formula	symmetry	functional	average volume per atom [A^3/atom]
Hf9Cd3CN2	P-3m1	SevenNet-0 (machine-learned potential)	18.2
LaMoN2	R-3m	r2SCAN meta-GGA	13.0